First-principles data

Within rVV10, SbInSe2Te (space group Cm, no. 8) (lattice fixed to that of SbGaSe2Te) is found to have a softest optical mode frequency at q = 0 (negative if unstable) of 33.68 1/cm.